Relaxed structures from a DFT study of SiH3(NMe2) adsorbed on bare monoclinic ZrO2(001)

They can include metastable forms and reference structures, such as a clean host or a free molecule. Learned potentials proposed many of the starting structures, and made any amorphous part.

A slab (C2H9NO64SiZr32), relaxed in r2SCAN+rVV10 with the first 24 atoms held:
109
Lattice="10.2553 0 0 0 10.4642 0 0 0 31" pbc="T T F"
O 4.068 3.734 5
O 9.196 3.734 5
O 4.068 8.966 5
O 9.196 8.966 5
O 1.314 1.067 5.239
O 6.441 1.067 5.239
O 1.314 6.299 5.239
O 6.441 6.299 5.239
Zr 2.827 5.001 5.897
Zr 7.954 5.001 5.897
Zr 2.827 10.233 5.897
Zr 7.954 10.233 5.897
Zr 0.121 2.426 6.085
Zr 5.249 2.426 6.085
Zr 0.121 7.658 6.085
Zr 5.249 7.658 6.085
O 1.55 3.726 6.686
O 6.678 3.726 6.686
O 1.55 8.959 6.686
O 6.678 8.959 6.686
O 3.697 1.302 6.989
O 8.825 1.302 6.989
O 3.697 6.534 6.989
O 8.825 6.534 6.989
O 3.955 3.988 7.612
O 9.077 3.993 7.611
O 3.968 9.226 7.589
O 9.085 9.223 7.613
O 0.917 1.599 7.991
O 6.045 1.594 7.986
O 0.924 6.824 7.988
O 6.06 6.816 7.965
Zr 2.495 2.836 8.507
Zr 7.612 2.843 8.501
Zr 2.507 8.072 8.485
Zr 7.626 8.069 8.504
Zr 4.802 0.231 8.82
Zr 9.938 0.232 8.819
Zr 4.823 5.46 8.805
Zr 9.93 5.466 8.816
O 1.232 4.18 9.332
O 6.358 4.175 9.349
O 1.265 9.455 9.288
O 6.397 9.456 9.312
O 8.386 1.336 9.745
O 3.271 6.55 9.731
O 8.398 6.569 9.739
O 3.252 1.322 9.752
O 8.73 3.91 10.242
O 3.653 9.124 10.175
O 3.606 3.878 10.257
O 8.784 9.136 10.253
O 5.675 6.276 10.609
O 0.478 0.988 10.713
O 5.618 1.02 10.701
O 0.491 6.211 10.678
Zr 2.087 10.189 11.145
Zr 2.078 4.989 11.154
Zr 7.201 5.009 11.181
Zr 7.228 10.237 11.152
Zr 4.41 7.622 11.435
Zr 4.351 2.368 11.528
Zr 9.479 2.403 11.474
Zr 9.577 7.648 11.499
O 1.02 8.673 11.875
O 6.044 8.825 11.934
O 0.828 3.649 12.011
O 5.876 3.71 12.032
O 2.881 1.18 12.415
O 7.959 1.293 12.383
O 2.948 6.447 12.368
O 8.085 6.501 12.392
O 3.364 9.065 12.826
O 3.177 3.847 13.022
O 8.293 3.969 12.964
O 8.391 9.191 13.017
O 5.391 6.726 13.233
O 0.02 1.7 13.327
O 5.188 1.591 13.417
O 0.214 6.816 13.416
Zr 6.828 8.013 13.825
Zr 1.548 2.838 13.883
Zr 6.721 2.828 13.885
Zr 1.875 7.916 13.905
Zr 4.181 5.372 14.024
Zr 4.027 0.068 14.053
Zr 9.094 0.359 14.137
Zr 9.175 5.498 14.088
O 0.79 9.76 14.18
O 5.632 9.415 14.631
O 0.421 4.181 14.76
O 5.62 4.184 14.833
O 7.795 1.591 15.021
O 2.97 6.539 14.984
O 7.941 6.743 15.007
O 2.359 1.134 15.053
H 2.929 9.265 15.194
Si 1.507 10.133 15.707
H 1.264 8.443 15.901
H 9.098 8.921 15.943
N 10.091 0.327 16.214
C 9.188 9.729 16.691
H 0.491 2.239 16.813
H 8.199 10.145 16.91
H 2.16 10.188 17.055
C 10.086 1.446 17.163
H 9.076 1.853 17.243
H 9.569 9.23 17.589
H 0.175 1.121 18.151

A slab (C2H9NO64SiZr32), relaxed in r2SCAN+rVV10 with the first 24 atoms held:
109
Lattice="10.2553 0 0 0 10.4642 0 0 0 31" pbc="T T F"
O 4.068 3.734 5
O 9.196 3.734 5
O 4.068 8.966 5
O 9.196 8.966 5
O 1.314 1.067 5.239
O 6.441 1.067 5.239
O 1.314 6.299 5.239
O 6.441 6.299 5.239
Zr 2.827 5.001 5.897
Zr 7.954 5.001 5.897
Zr 2.827 10.233 5.897
Zr 7.954 10.233 5.897
Zr 0.121 2.426 6.085
Zr 5.249 2.426 6.085
Zr 0.121 7.658 6.085
Zr 5.249 7.658 6.085
O 1.55 3.726 6.686
O 6.678 3.726 6.686
O 1.55 8.959 6.686
O 6.678 8.959 6.686
O 3.697 1.302 6.989
O 8.825 1.302 6.989
O 3.697 6.534 6.989
O 8.825 6.534 6.989
O 3.958 3.996 7.589
O 9.081 3.986 7.62
O 3.955 9.214 7.606
O 9.074 9.225 7.618
O 0.941 1.565 7.952
O 6.068 1.575 7.954
O 0.937 6.797 7.976
O 6.058 6.818 7.971
Zr 2.504 2.824 8.48
Zr 7.616 2.839 8.513
Zr 2.494 8.066 8.504
Zr 7.613 8.071 8.512
Zr 4.834 0.219 8.8
Zr 9.927 0.25 8.805
Zr 4.806 5.469 8.812
Zr 9.944 5.455 8.825
O 6.375 4.211 9.334
O 1.208 9.402 9.343
O 1.196 4.116 9.376
O 6.352 9.385 9.378
O 3.296 1.316 9.705
O 8.406 1.331 9.72
O 3.261 6.553 9.746
O 8.404 6.564 9.747
O 3.626 3.894 10.152
O 3.595 9.106 10.229
O 8.762 3.916 10.266
O 8.728 9.143 10.26
O 0.565 1.099 10.627
O 5.702 1.062 10.589
O 0.522 6.262 10.665
O 5.649 6.305 10.664
Zr 2.074 10.213 11.132
Zr 2.079 4.931 11.169
Zr 7.228 5.03 11.168
Zr 7.21 10.262 11.193
Zr 4.443 2.432 11.405
Zr 9.61 2.45 11.505
Zr 4.338 7.59 11.517
Zr 9.538 7.642 11.468
O 6.022 3.629 11.939
O 0.767 8.953 12.022
O 5.796 9.03 12.095
O 0.835 3.718 12.181
O 2.968 1.24 12.315
O 8.137 1.302 12.344
O 2.86 6.401 12.393
O 7.978 6.6 12.401
O 3.358 3.811 12.771
O 3.144 9.124 12.916
O 8.272 4.075 13.001
O 8.237 9.238 12.99
O 5.419 1.497 13.213
O 0.279 1.537 13.336
O 0.139 6.813 13.314
O 5.211 6.765 13.34
Zr 2.023 2.477 13.821
Zr 6.697 8.033 13.847
Zr 4.305 0.031 13.936
Zr 6.734 2.895 13.871
Zr 1.554 8.137 13.94
Zr 9.149 0.312 14.079
Zr 3.832 5.435 14.126
Zr 9.012 5.671 14.144
O 5.463 4.203 14.678
O 0.332 9.463 14.791
O 3.059 1.183 14.936
O 2.059 4.321 14.899
O 5.661 9.371 14.861
O 7.908 1.587 14.963
O 2.816 6.987 14.981
H 9.546 3.949 15.101
O 7.784 6.808 15.068
H 0.272 5.748 15.611
H 0.773 2.634 15.717
Si 0.697 4.203 15.856
N 0.693 4.307 17.544
H 0.356 6.384 17.616
H 1.099 2.262 17.826
C 0.524 5.544 18.289
C 0.951 3.168 18.411
H 1.416 5.759 18.887
H 1.849 3.339 19.015
H 9.923 5.471 18.97
H 0.11 3.006 19.095

A slab (C2H9NO64SiZr32), relaxed in r2SCAN+rVV10 with the first 24 atoms held:
109
Lattice="10.2553 0 0 0 10.4642 0 0 0 31" pbc="T T F"
O 4.068 3.734 5
O 9.196 3.734 5
O 4.068 8.966 5
O 9.196 8.966 5
O 1.314 1.067 5.239
O 6.441 1.067 5.239
O 1.314 6.299 5.239
O 6.441 6.299 5.239
Zr 2.827 5.001 5.897
Zr 7.954 5.001 5.897
Zr 2.827 10.233 5.897
Zr 7.954 10.233 5.897
Zr 0.121 2.426 6.085
Zr 5.249 2.426 6.085
Zr 0.121 7.658 6.085
Zr 5.249 7.658 6.085
O 1.55 3.726 6.686
O 6.678 3.726 6.686
O 1.55 8.959 6.686
O 6.678 8.959 6.686
O 3.697 1.302 6.989
O 8.825 1.302 6.989
O 3.697 6.534 6.989
O 8.825 6.534 6.989
O 3.948 3.987 7.613
O 9.083 3.989 7.605
O 3.946 9.22 7.63
O 9.079 9.225 7.617
O 0.932 1.582 7.965
O 6.06 1.576 7.976
O 0.94 6.811 7.95
O 6.066 6.806 7.959
Zr 2.483 2.842 8.511
Zr 7.62 2.841 8.5
Zr 2.478 8.074 8.518
Zr 7.619 8.068 8.503
Zr 4.814 0.233 8.819
Zr 9.935 0.246 8.815
Zr 4.805 5.471 8.799
Zr 9.943 5.472 8.798
O 6.341 4.169 9.341
O 1.222 4.179 9.355
O 1.231 9.43 9.351
O 6.345 9.393 9.353
O 3.277 1.331 9.738
O 8.404 1.346 9.733
O 3.279 6.562 9.723
O 8.414 6.567 9.719
O 8.729 3.905 10.229
O 3.599 3.896 10.252
O 3.614 9.137 10.29
O 8.744 9.143 10.253
O 0.544 1.09 10.634
O 0.565 6.333 10.588
O 5.666 6.28 10.623
O 5.641 1.019 10.675
Zr 2.078 5.029 11.171
Zr 7.191 4.979 11.153
Zr 7.177 10.18 11.197
Zr 2.083 10.263 11.179
Zr 4.387 2.391 11.486
Zr 9.49 2.389 11.477
Zr 4.448 7.634 11.488
Zr 9.556 7.641 11.462
O 5.943 3.645 12.026
O 0.85 8.921 12.02
O 0.71 3.792 12.057
O 6.014 8.816 12.057
O 8.073 6.465 12.331
O 8.059 1.177 12.367
O 2.881 1.303 12.382
O 2.976 6.504 12.362
O 8.312 3.85 12.945
O 3.178 3.96 12.945
O 8.389 9.074 13.034
O 3.214 9.218 13.099
O 0.296 6.726 13.204
O 0.175 1.518 13.277
O 5.298 1.513 13.348
O 5.389 6.665 13.296
Zr 1.655 2.789 13.839
Zr 6.731 2.818 13.916
Zr 6.99 7.728 13.899
Zr 1.639 8.068 13.899
Zr 9.428 5.274 13.955
Zr 9.171 0.223 14.078
Zr 4.04 5.464 14.091
Zr 4.009 0.29 14.22
O 5.763 9.373 14.695
O 0.562 4.117 14.831
O 5.511 4.137 14.767
O 0.444 9.42 14.758
O 8.236 6.449 14.925
O 7.928 1.502 14.981
O 2.745 1.621 14.996
O 2.775 6.72 14.969
H 6.343 7.502 15.787
Si 5.446 8.815 16.259
H 5.95 1.142 16.351
N 4.285 10.295 16.453
H 4.399 7.838 16.652
H 4.402 1.925 16.803
C 5.016 1.029 16.913
H 2.541 9.214 16.951
H 2.443 0.501 17.224
H 6.437 9.145 17.32
C 3.095 10.092 17.287
H 5.299 0.921 17.966
H 3.38 9.929 18.333

A slab (C2H9NO64SiZr32), relaxed in r2SCAN+rVV10 with the first 24 atoms held:
109
Lattice="10.2553 0 0 0 10.4642 0 0 0 31" pbc="T T F"
O 4.068 3.734 5
O 9.196 3.734 5
O 4.068 8.966 5
O 9.196 8.966 5
O 1.314 1.067 5.239
O 6.441 1.067 5.239
O 1.314 6.299 5.239
O 6.441 6.299 5.239
Zr 2.827 5.001 5.897
Zr 7.954 5.001 5.897
Zr 2.827 10.233 5.897
Zr 7.954 10.233 5.897
Zr 0.121 2.426 6.085
Zr 5.249 2.426 6.085
Zr 0.121 7.658 6.085
Zr 5.249 7.658 6.085
O 1.55 3.726 6.686
O 6.678 3.726 6.686
O 1.55 8.959 6.686
O 6.678 8.959 6.686
O 3.697 1.302 6.989
O 8.825 1.302 6.989
O 3.697 6.534 6.989
O 8.825 6.534 6.989
O 3.953 3.993 7.613
O 9.081 3.986 7.608
O 3.953 9.221 7.621
O 9.088 9.224 7.587
O 0.927 1.59 7.974
O 6.051 1.585 7.986
O 0.931 6.816 7.964
O 6.058 6.812 7.97
Zr 2.491 2.839 8.505
Zr 7.617 2.842 8.507
Zr 2.493 8.066 8.511
Zr 7.631 8.066 8.485
Zr 4.807 0.23 8.825
Zr 9.937 0.232 8.804
Zr 4.804 5.474 8.811
Zr 9.95 5.457 8.805
O 1.24 4.181 9.342
O 6.352 4.189 9.343
O 1.256 9.442 9.321
O 6.353 9.402 9.335
O 3.256 1.323 9.75
O 8.385 1.321 9.736
O 3.267 6.55 9.731
O 8.406 6.552 9.723
O 3.613 3.885 10.248
O 8.724 3.884 10.237
O 8.765 9.125 10.165
O 3.636 9.132 10.272
O 0.547 6.281 10.614
O 0.503 1.036 10.663
O 5.623 1.023 10.685
O 5.653 6.284 10.66
Zr 7.223 10.215 11.137
Zr 2.097 5.022 11.166
Zr 7.194 4.983 11.161
Zr 2.09 10.244 11.163
Zr 9.549 7.641 11.423
Zr 4.365 2.387 11.498
Zr 9.485 2.37 11.499
Zr 4.461 7.663 11.526
O 0.906 8.829 11.942
O 5.923 3.642 12.011
O 0.742 3.735 12.006
O 6.023 8.889 12.062
O 8.045 6.516 12.348
O 7.986 1.226 12.383
O 2.849 1.296 12.4
O 2.958 6.528 12.372
O 8.454 9.137 12.799
O 8.285 3.919 12.941
O 3.151 3.983 12.953
O 3.209 9.23 13.046
O 0.108 1.563 13.326
O 0.209 6.75 13.26
O 5.229 1.516 13.403
O 5.372 6.787 13.365
Zr 1.54 2.878 13.846
Zr 7.048 7.941 13.839
Zr 1.664 8.03 13.849
Zr 6.731 2.805 13.895
Zr 9.249 5.388 14.019
Zr 9.104 0.159 14.11
Zr 4.08 5.488 14.076
Zr 3.86 0.358 14.194
O 0.519 9.445 14.659
O 0.416 4.204 14.813
O 5.529 4.154 14.76
O 5.575 9.309 14.786
O 7.9 1.552 14.971
O 2.622 1.662 15.001
O 7.968 6.538 14.966
O 2.821 6.731 14.992
H 7.986 9.188 15.176
H 3.137 8.665 16.402
Si 5.755 9.641 16.38
N 4.208 0.027 16.588
H 2.123 10.114 16.671
H 6.783 0.144 16.791
C 3.064 9.622 16.931
H 5.017 1.903 17.125
H 5.799 8.396 17.189
H 3.261 1.763 17.289
C 4.206 1.239 17.425
H 3.056 9.395 18.003
H 4.333 0.98 18.482

A slab (C2H9NO64SiZr32), relaxed in r2SCAN+rVV10 with the first 24 atoms held:
109
Lattice="10.2553 0 0 0 10.4642 0 0 0 31" pbc="T T F"
O 4.068 3.734 5
O 9.196 3.734 5
O 4.068 8.966 5
O 9.196 8.966 5
O 1.314 1.067 5.239
O 6.441 1.067 5.239
O 1.314 6.299 5.239
O 6.441 6.299 5.239
Zr 2.827 5.001 5.897
Zr 7.954 5.001 5.897
Zr 2.827 10.233 5.897
Zr 7.954 10.233 5.897
Zr 0.121 2.426 6.085
Zr 5.249 2.426 6.085
Zr 0.121 7.658 6.085
Zr 5.249 7.658 6.085
O 1.55 3.726 6.686
O 6.678 3.726 6.686
O 1.55 8.959 6.686
O 6.678 8.959 6.686
O 3.697 1.302 6.989
O 8.825 1.302 6.989
O 3.697 6.534 6.989
O 8.825 6.534 6.989
O 3.962 3.993 7.582
O 9.084 3.989 7.602
O 3.959 9.216 7.599
O 9.076 9.228 7.623
O 0.928 1.577 7.977
O 6.064 1.573 7.954
O 0.926 6.81 7.987
O 6.058 6.814 7.973
Zr 2.515 2.821 8.483
Zr 7.627 2.827 8.497
Zr 2.497 8.065 8.495
Zr 7.618 8.066 8.514
Zr 4.829 0.22 8.801
Zr 9.932 0.242 8.822
Zr 9.94 5.45 8.822
Zr 4.807 5.461 8.809
O 1.22 4.146 9.347
O 6.367 4.186 9.331
O 1.223 9.412 9.339
O 6.361 9.393 9.364
O 3.287 1.303 9.705
O 8.394 1.31 9.722
O 3.245 6.542 9.739
O 8.382 6.54 9.758
O 3.644 3.886 10.149
O 8.768 3.889 10.203
O 3.598 9.099 10.21
O 8.733 9.098 10.267
O 5.705 1.063 10.6
O 0.529 1.054 10.695
O 0.479 6.231 10.698
O 5.629 6.287 10.661
Zr 2.096 4.955 11.141
Zr 7.237 5.019 11.133
Zr 2.073 10.193 11.132
Zr 7.225 10.25 11.178
Zr 4.496 2.446 11.426
Zr 9.572 2.475 11.511
Zr 4.331 7.596 11.502
Zr 9.496 7.598 11.525
O 6.036 3.658 11.98
O 0.769 8.877 12.002
O 0.881 3.672 12.109
O 5.793 9.032 12.057
O 2.969 1.262 12.301
O 8.135 1.283 12.349
O 2.82 6.448 12.383
O 7.905 6.573 12.429
O 3.342 3.873 12.752
O 8.357 4.044 12.858
O 3.132 9.154 12.899
O 8.233 9.211 12.966
O 5.387 1.559 13.271
O 5.178 6.79 13.327
O 0.082 6.732 13.449
O 0.216 1.659 13.456
Zr 2.015 2.519 13.717
Zr 6.633 8.099 13.841
Zr 6.826 2.951 13.934
Zr 1.55 8.084 13.898
Zr 4.241 0.107 13.953
Zr 9.142 0.284 14.065
Zr 3.866 5.435 14.105
Zr 8.81 5.624 14.203
O 5.405 4.212 14.661
O 0.359 9.445 14.745
O 2.952 1.235 14.931
O 5.572 9.407 14.858
O 7.859 1.446 14.972
O 2.05 4.207 15.021
O 2.803 6.936 14.989
O 7.674 6.906 15.081
H 7.994 4.082 15.178
H 1.135 6.986 16.295
Si 1.148 4.209 16.38
N 10.028 5.349 16.352
H 0.516 2.868 16.48
H 9.671 7.442 16.527
C 0.194 6.719 16.774
H 8.7 3.871 17.141
H 8.164 5.544 17.336
C 9.029 4.881 17.365
H 1.958 4.539 17.575
H 0.365 6.739 17.855
H 9.469 4.921 18.368

A slab (C2H9NO64SiZr32), relaxed in r2SCAN+rVV10 with the first 24 atoms held:
109
Lattice="10.2553 0 0 0 10.4642 0 0 0 31" pbc="T T F"
O 4.068 3.734 5
O 9.196 3.734 5
O 4.068 8.966 5
O 9.196 8.966 5
O 1.314 1.067 5.239
O 6.441 1.067 5.239
O 1.314 6.299 5.239
O 6.441 6.299 5.239
Zr 2.827 5.001 5.897
Zr 7.954 5.001 5.897
Zr 2.827 10.233 5.897
Zr 7.954 10.233 5.897
Zr 0.121 2.426 6.085
Zr 5.249 2.426 6.085
Zr 0.121 7.658 6.085
Zr 5.249 7.658 6.085
O 1.55 3.726 6.686
O 6.678 3.726 6.686
O 1.55 8.959 6.686
O 6.678 8.959 6.686
O 3.697 1.302 6.989
O 8.825 1.302 6.989
O 3.697 6.534 6.989
O 8.825 6.534 6.989
O 3.951 3.989 7.616
O 9.082 3.988 7.607
O 3.953 9.219 7.603
O 9.077 9.223 7.612
O 0.943 6.802 7.947
O 6.075 6.795 7.949
O 0.934 1.574 7.966
O 6.062 1.564 7.981
Zr 2.491 2.832 8.508
Zr 7.617 2.836 8.499
Zr 7.634 8.049 8.505
Zr 2.487 8.071 8.504
Zr 4.814 0.212 8.821
Zr 9.932 0.238 8.818
Zr 4.824 5.47 8.799
Zr 9.949 5.469 8.798
O 1.221 4.161 9.36
O 6.343 4.163 9.356
O 6.32 9.337 9.398
O 1.209 9.403 9.361
O 3.262 1.298 9.733
O 8.375 1.326 9.732
O 3.299 6.551 9.708
O 8.44 6.558 9.701
O 8.717 3.894 10.23
O 3.615 9.124 10.196
O 8.747 9.132 10.232
O 3.599 3.852 10.255
O 0.511 1.085 10.634
O 0.608 6.343 10.594
O 5.717 6.314 10.623
O 5.607 0.999 10.693
Zr 2.092 5.005 11.158
Zr 7.18 4.955 11.169
Zr 7.183 10.181 11.182
Zr 2.115 10.287 11.151
Zr 4.331 2.344 11.532
Zr 9.468 2.389 11.478
Zr 4.433 7.665 11.456
Zr 9.647 7.683 11.468
O 5.907 3.599 12.034
O 0.662 3.837 12.076
O 0.876 8.998 12.075
O 5.863 9.032 12.223
O 3.053 6.443 12.307
O 8.17 6.448 12.295
O 7.999 1.2 12.353
O 2.735 1.374 12.36
O 3.328 9.108 12.839
O 3.16 3.939 12.941
O 8.274 3.868 12.949
O 8.393 9.07 12.9
O 0.11 1.552 13.286
O 5.452 6.676 13.272
O 0.332 6.821 13.29
O 5.219 1.401 13.461
Zr 1.626 2.793 13.793
Zr 7.12 7.665 13.831
Zr 6.686 2.786 13.903
Zr 9.464 5.299 13.916
Zr 4.059 5.476 14.034
Zr 1.73 8.246 13.965
Zr 9.121 0.217 14.054
Zr 4.659 10.059 14.163
O 0.552 4.14 14.795
O 5.503 4.141 14.756
O 0.318 9.454 14.769
O 8.175 6.403 14.95
O 2.868 6.763 14.926
O 6.176 9.07 14.906
O 7.906 1.508 14.967
H 2.996 9.479 15.083
O 2.513 1.839 15.311
H 5.311 2.238 16.363
N 4.446 0.303 16.483
H 6.473 0.912 16.619
Si 2.821 1.032 16.67
C 5.484 1.287 16.877
H 3.881 8.799 17.038
H 1.853 10.43 16.988
H 5.597 9.182 17.265
C 4.583 9.572 17.352
H 2.935 1.97 17.818
H 5.44 1.482 17.953
H 4.391 9.834 18.4
